the elementary step SiH2Cl2* + * → SiH2Cl* + Cl* on W(110) was studied in harmonic transition-state theory on optB88-vdW//rev-vdW-DF2 (remark: the same calculation in rev-vdW-DF2 missed its lab check on barriers; it probably has a faster way to split), where its log10 of the forward rate constant in s⁻¹ (200 °C) equals 12.5, its log10 of the forward rate constant in s⁻¹ (300 °C) equals 12.6, its log10 of the forward rate constant in s⁻¹ (400 °C) equals 12.6, its log10 of the backward rate constant in s⁻¹ (300 °C, per site at unit coverages) equals 5.8 and its log10 of the reaction probability per collision from the gas (300 °C) equals 0.0.
the reaction Mo(Cp)* + H* → Mo* + CpH* on Mo(321) was studied in harmonic transition-state theory on r2SCAN+rVV10//rev-vdW-DF2 (remark: the same calculation in rev-vdW-DF2 missed its lab check on barriers; the saddle is only one stage's, and another may be higher; DFT didn't follow the whole path), where its log10 of the forward rate constant in s⁻¹ (200 °C, per site at unit coverages) equals -7.5, its log10 of the forward rate constant in s⁻¹ (300 °C, per site at unit coverages) equals -3.8, its log10 of the forward rate constant in s⁻¹ (400 °C, per site at unit coverages) equals -1.2 and its log10 of the backward rate constant in s⁻¹ (300 °C, per site at unit coverages) equals 6.3.
the reaction CO* → C* + O* on Si-terminated C54-TiSi2(111) precovered with 13.2 Si per nm² (1.36 nm² cell) was studied in harmonic transition-state theory on rev-vdW-DF2 (remark: this method missed its lab check on clean surfaces' barriers; the surface itself rearranges; the search may have missed a lower arrangement of the layer), where its log10 of the forward rate constant in s⁻¹ (200 °C) equals 8.6, its log10 of the forward rate constant in s⁻¹ (300 °C) equals 9.4, its log10 of the forward rate constant in s⁻¹ (400 °C) equals 10.0, its log10 of the backward rate constant in s⁻¹ (300 °C, per site at unit coverages) equals -2.7 and its log10 of the reaction probability per collision from the gas (300 °C) equals -0.6.
Within harmonic transition-state theory on optB88-vdW//rev-vdW-DF2, the elementary step *PF → *F + *P on Ir(111) (remark: the same calculation in rev-vdW-DF2 missed its lab check on barriers) is found to have a log10 of the forward rate constant in s⁻¹ (200 °C) of 3.5, a log10 of the forward rate constant in s⁻¹ (300 °C) of 5.1, a log10 of the forward rate constant in s⁻¹ (400 °C) of 6.3 and a log10 of the backward rate constant in s⁻¹ (300 °C, per site at unit coverages) of 9.2.